DFT results

| Compound | Symmetry | System | Method | Remark | Result |
|---|---|---|---|---|---|
| Cd$_{3}$Zn$_{3}$S$_{2}$TeSe$_{3}$ | Pm | - | PET-OMAD-S (machine-learned potential) | - | volume 24.9 Å³ per atom |
| Mo3S5Te | - | neutral Mo vacancy (next to 5 S and 1 Te) in a sheet, 27-atom cell | MS0 | doubtful | net spin moment of the cell 2 μB |